Simulation summary

Q: What does DFT (r2SCAN) give for orthorhombic lanthanum scandium oxide [Pnma] (remark: doubtful: it includes the strain energy of another functional's geometry)?
A: The energy of formation is -3.9 eV/atom.

Task: estimate the DFT (PBE) result for MnCo2Pt [Pmm2].
Answer: energy of formation 0.0 eV/atom